Simulation summary

At the PBEsol level, Ni5InP (P4/mmm) (remark: doubtful: the average over energy may be far from the value at the Fermi level itself, and can even change the other way) shows a N(E) within ~0.4 eV of E$_{F}$ of 0.419 states/eV per atom.

According to PBEsol, RuCuGa2 (P4/mmm) has a bulk modulus B$_{0}$ of 169 GPa.

According to PBEsol, Ni$_{2}$Cu$_{3}$Al$_{3}$ (P$\bar{6}$2m) (remark: doubtful: the k-mesh, or the interpolation on it, may be too coarse) has a N(E) within ~0.2 eV of E$_{F}$ of 0.278 states/eV per atom.

At the PBEsol level, Sc$_{3}$CAs (Cmcm) shows a mean atomic volume of 16.8 Å3/atom.

At the PBEsol level, Ni$_{3}$Al$_{2}$ZnGa (C2/m) shows a N(E) within ~0.4 eV of E$_{F}$ of 0.486 states/eV per atom and a Ni$_{3}$Zn$_{3}$Ga–Ni$_{3}$Al$_{3}$Ga mixing energy (R$\bar{3}$m endmembers as reference) of 2.421 meV atom⁻¹.

According to r²SCAN, MoFe$_{3}$Si$_{2}$ (P4/mmm) has a spectral reflectance at 589 nm of 58.45 %, a n at 589 nm of 4.412, an optical extinction coefficient at a wavelength of 589 nm of 3.631, a n at 193 nm of 2.469 and an optical extinction coefficient at a wavelength of 193 nm of 1.927.

According to r²SCAN, CsRb$_{3}$K$_{2}$Bi$_{2}$ (P3m1) has a calculated maximum bandgap in the neighbourhood of the Fermi energy of 0.295 eV and a calculated energy separation between the highest filled and lowest empty states of 0.295 eV.

According to MS0, P substituting for As in InAsS4 (I-4) (1 in 5) has a calculated maximum bandgap in the neighbourhood of the Fermi energy of 2.593 eV and a calculated energy separation between the highest filled and lowest empty states of 2.593 eV.

According to rVV10, AuTeH (P$\bar{1}$) has a N(E) within ~0.4 eV of E$_{F}$ of 0.135 states/eV per atom.

At the LDA level, Hg substituting for In in Ca5In2 (C2/c) (1 in 8) shows a N(E) within ~0.4 eV of E$_{F}$ of 0.751 states/eV per atom.

At the AM05 level, Sn$_{\mathrm{Ga}}$ in NbCr$_{4}$Ga (F$\bar{4}$3m) (1 in 4) shows a N(E) within ~0.4 eV of E$_{F}$ of 0.636 states/eV per atom.

At the r²SCAN level, a TiPdZnAl(110) slab (F$\bar{4}$3m) (4.4 Å film) shows a N(E) within ~0.2 eV of E$_{F}$ of 1.002 states/eV per atom.